DFT results

compound, space group, system, functional, remark, result
MnMoIr6, P-3m1, superlattice period 2 + 2, TM, -, magnetic moment 0.34 μB/atom
SrMgCoGa2, P4/mmm, -, HSE, doubtful, magnetic moment 0.23 μB/atom
RhPtAg, P2/c, superlattice period 2 + 2, MACE-MPA-0 (machine-learned potential), -, K0 171 GPa
PbAt2, -, "ultrathin sheet, double layer, interlayer rotation 180°, At–At eclipsed across the interface", TPSS, -, IP 5.74 eV
KBrF, I4/mmm, -, HSE, -, computed band gap 3.37 eV
BaAu2Al2, P4/nmm, -, r²SCAN, -, density 8.573 g/cm3; average nearest-neighbor distance 2.822 Å; lattice parameter a 4.617 Å; length of lattice vector c 10.63 Å; Al–neighbour distance averaged over the 4 closest atoms 2.649 Å
GeP, -, "ultrathin sheet, 180°-twisted bilayer, P-on-Ge stacking", DFT-LDA, doubtful, E_vac − E_CBM 5.02 eV
MgLa2C2, I4/mmm, -, r²SCAN, -, V/N 21.6 Å^3/atom
LaAlSe2, Pm, -, vdW-DF-C09, -, formation energy from the elements -1.47 eV per atom
Ba4CuAuAs2, P4/nmm, superlattice period 2 + 2, GGA-PBEsol, -, formation energy from the elements -0.75 eV per atom
ErPdAsP, P4/nmm, -, HSE, -, computed band gap 0.00 eV
TiS, P-6m2, -, TM, -, electronic DOS in a window of about ±0.4 eV centered on the Fermi energy 0.283 states/eV per atom
MgSnPAs, Cc, -, GGA-PBEsol, -, harmonic mean of the directional hole effective masses 0.188 m_e
ordered Al0.5Ga0.5N, R3m, superlattice period 2 + 2, r²SCAN, -, G_VRH 122.4 GPa; Hill-averaged Young's modulus 306.2 GPa; ν_VRH 0.251; Vickers hardness (empirical model) 18.48 GPa; longitudinal acoustic velocity (polycrystalline average) 8.810 km/s; shear sound speed (polycrystalline) 5.082 km/s
ordered Ba0.5Ca0.5Au3Ga, P4mm, superlattice period 1 + 1, DFT-LDA, -, electronic DOS in a window of about ±0.4 eV centered on the Fermi energy 0.417 states/eV per atom
TiBrClI2, Cmmm, superlattice period 1 + 1, r²SCAN+D3(BJ), -, harmonic mean of the directional hole effective masses 0.958 m_e
TiNbPd4Al2, P-6m2, superlattice period 1 + 1, MS-PBEl, doubtful: it includes the strain energy of another functional's geometry, formation energy from the elements -0.68 eV per atom
HfBiSb, P4/nmm, superlattice period 1 + 1, MS-B86bl, -, V/N 25.6 Å^3/atom
SrCuSi2, Cmcm, -, DFT-LDA, -, electronic DOS in a window of about ±0.4 eV centered on the Fermi energy 0.351 states/eV per atom
Cd2Ti4SiC, P2/m, superlattice period 1 + 1, LAK, -, R(589 nm) 52.67 %; optical constant n at 589 nm 2.912; k at 589 nm 3.051; optical constant n at 193 nm 1.246; k at 193 nm 2.236
ZrNi2SiGe, I4mm, 1 + 1 superlattice, WC, doubtful: it includes the strain energy of another functional's geometry, formation energy from the elements -0.75 eV per atom
ordered Al0.5In0.5B2, Pmma, superlattice period 2 + 2, RPA@r²SCAN, doubtful: it includes the strain energy of another functional's geometry, formation energy from the elements 0.31 eV per atom
ZrNiGe, Pnma, -, r²SCAN+rVV10, -, V/N 15.4 Å^3/atom
Fe2CoAl4, I4/mmm, -, GGA-PBEsol, -, V/N 12.9 Å^3/atom
RbCs2Cu3P2, R-3m, -, DD-r²SCANH, -, computed band gap 2.47 eV
Sr2Ca2NiCo3, Pm, superlattice period 2 + 2, MACE-MPA-0 (machine-learned potential), -, G_VRH 20.11 GPa; Hill-averaged Young's modulus 50.62 GPa; ν_VRH 0.258; longitudinal acoustic velocity (polycrystalline average) 3.861 km/s; shear sound speed (polycrystalline) 2.204 km/s; elastic Debye temperature θD 250.7 K
BiSbTe2Se2, Cm, 1 + 1 superlattice, r²SCAN, -, V/N 34.5 Å^3/atom
MgZnC, R-3m, superlattice period 4 + 4, GGA-PBEsol, -, density 4.607 g/cm3; average nearest-neighbor distance 2.236 Å; lattice parameter a 3.728 Å; length of lattice vector c 36.55 Å; Mg–neighbour distance averaged over the 4 closest atoms 2.300 Å; Zn–neighbour distance averaged over the 4 closest atoms 2.267 Å
ordered Ba0.5Sr0.5Se0.25S0.25Te0.5, Pm, superlattice period 2 + 2, r²SCAN, -, V/N 36.6 Å^3/atom
ordered Nb3Te0.5S0.5, P-3, superlattice period 3 + 3, r²SCAN+SOC, -, computed band gap 0.00 eV
Co2ZrGe2, I4/mmm, -, RPA@r²SCAN, -, formation energy from the elements -0.46 eV per atom
Rb2Pt3S4, Fmmm, -, optB88-vdW, -, formation energy from the elements -0.95 eV per atom